Calculated properties

Formula; Symmetry; Method; Magnetic moment per atom [μ_B/atom]
Y2RuCo3; R-3m; DFT (PBEsol); 0.4
Cu2MnSnSSe3; Cm; PBEsol+SOC; 0.6
MnC2N2S2; P-1; DFT-LDA; 0.0
VS2 (vanadium disulfide); R3m; PBEsol+SOC; 0.3